C1 Ga1 Hf2 [R3m, rhombohedral], neutral Hf on the Ga site (Hf(Ga)), supercell size: 28 atoms by r2SCAN -> largest shift of a host atom 0.169 Å
Ga1 Sr1 Zn3 [I4mm, tetragonal], neutral interstitial O atom (O(i)), supercell size: 25 atoms by r2SCAN -> largest shift of a host atom 0.731 Å
Mg3 Si2 [P4/mbm, tetragonal], neutral interstitial Kr atom (Kr(i)), supercell size: 40 atoms by r2SCAN -> largest shift of a host atom 0.678 Å
Cu1 O8 P2 Sr2 [C2/m, monoclinic], neutral O self-interstitial (O(i)), supercell size: 26 atoms by r2SCAN (remark: not the ground state) -> largest shift of a host atom 1.152 Å